First-principles data

Ta(NMe2)5 adsorbed on amorphous SiO2 with 4.1 Si-CH3 per nm², coverage 0.69 per nm², intact by rev-vdW-DF2//r2SCAN+rVV10 (remark: not checked against measurements; one small patch, and a learned potential made the glass) → binding energy to the surface (negative if bound) -0.60 eV
RhAl(110) slab with Al/Rh termination carrying adsorbed Al(N(CH3)2)Cl2 by RPBE//rev-vdW-DF2 (remark: the same calculation in rev-vdW-DF2 missed its lab check) → ΔE_ads (negative for stable adsorption) -1.00 eV, E_form (ref. Al(s), CH4(g), NH3(g), HCl(g), H2(g)) -0.98 eV
CO2(ads) on the mixed Sc–Si termination of ScSi(010) (unit cell edges c < a < b) by r2SCAN+rVV10//rev-vdW-DF2 (remark: the same calculation in rev-vdW-DF2 missed its lab check; the program warned about an electronic state) → ΔE_ads (negative for stable adsorption) -2.44 eV, formation energy E_f with respect to gaseous H2O, CH4 and H2 -0.11 eV
SF6(ads) on clean W(110), coverage 0.88 per nm², intact by rev-vdW-DF2 (remark: the same calculation in r2SCAN+rVV10 missed its lab check; at best metastable, as a reacted form is lower in r2SCAN+rVV10) → binding energy to the surface (negative if bound) -0.20 eV
HCl adsorbed on Si(111), with one CH3 on each top Si atom, coverage 0.87 per nm², intact by ωB97M-V//r2SCAN+rVV10 (remark: not checked against measurements) → binding energy to the surface (negative if bound) -0.13 eV
Al(CH3)Cl2/Mo(111) by rev-vdW-DF2 (remark: this method missed its lab check) → ΔE_ads (negative for stable adsorption) -3.54 eV, ΔEf [Al(s), CH4(g), HCl(g), H2(g) reference] -5.08 eV
HfCl4 adsorbed on bare WC(0001), ending in W, coverage 1.14 per nm², intact by rev-vdW-DF2 (remark: the same calculation in r2SCAN+rVV10 missed its lab check; partly dissociated, with a bond stretched by over 18%; at best metastable, as a reacted form is lower in r2SCAN+rVV10) → binding energy to the surface (negative if bound) -2.44 eV
CH3CCH on the mixed hafnium/nitrogen-terminated HfN (100) surface by r2SCAN+rVV10//rev-vdW-DF2 (remark: the same calculation in rev-vdW-DF2 missed its lab check; the program warned about an electronic state) → ΔE_ads (negative for stable adsorption) -2.10 eV, formation energy relative to CH4(g) and H2(g) 3.21 eV
adsorbed BH3 on a bare monoclinic ZrO2 (-111) surface, coverage 0.75 per nm², intact by r2SCAN+rVV10 (remark: not checked against measurements; counts from the monomer, though the vapour can be largely dimers) → binding energy to the surface (negative if bound) -2.40 eV
octafluorocyclobutane adsorbed on amorphous Si3N4 with 4.3 NH2 and 4.3 NH per nm², coverage 0.86 per nm², intact by rev-vdW-DF2//r2SCAN+rVV10 (remark: not checked against measurements; one small patch, and a learned potential made the glass; the surface is metastable, as it has a lower form) → binding energy to the surface (negative if bound) -0.38 eV
chd adsorbed on Ru(0001) precovered with 1.9 (EtCp) per nm², 1.59 nm² cell, chd: 1,3-cyclohexadiene by optB88-vdW//rev-vdW-DF2 (remark: the same calculation in rev-vdW-DF2 missed its lab check on clean surfaces) → ΔE_ads (negative for stable adsorption) -2.06 eV
HCl adsorbed on Ir(111) precovered with 6.8 Cl per nm², 1.03 nm² cell by rev-vdW-DF2 (remark: this method missed its lab check on clean surfaces; an adsorbed state may be short-lived) → ΔE_ads (negative for stable adsorption) -0.31 eV